formula; symmetry; system; method; surface formation energy [J m⁻²]
L10 CuAu(110) surface; P4/mmm; slab thickness = 4.0 Å; DFT (PBE); 1.09
CsCl-type RhMn(110) surface; -; slab thickness = 12.7 Å; DFT (PBEsol); 2.28